crystal; system; method; remark; result
Cl-terminated Si(100)-(2×1) (one Cl per dimer atom); one impact of a neutral 25 eV Ar atom, incident along the normal, aimed at a point 0.1 Å from the middle of the widest gap between the top atoms, on a line that passes 1.90 Å from Si 1.2 Å below the top and 0.15 Å from Si 2.5 Å below the top, slab at 0 K, depths below the host's highest atom, negative above it; r2SCAN molecular dynamics; one trajectory, not a mean; "ΔE_pot at 1.2 fs -0.03 eV; ΔE_pot at 7.1 fs 0.03 eV; ΔE_pot at 13 fs 0.38 eV; ΔE_pot at 19 fs 1.10 eV; ΔE_pot at 25.1 fs 1.57 eV; ΔE_pot at 31.2 fs 1.23 eV"
bare W(110); one impact of a neutral 5 eV Cl atom, incident along the normal, aimed at a point 0.1 Å from the highest W atom, on a line that passes 0.10 Å from W at the top and 1.48 Å from W 2.1 Å below the top, slab at 0 K, depths below the host's highest atom, negative above it; r2SCAN molecular dynamics; one trajectory, not a mean; "ΔE_pot at 62.2 fs -1.11 eV; ΔE_pot at 106.9 fs 1.77 eV"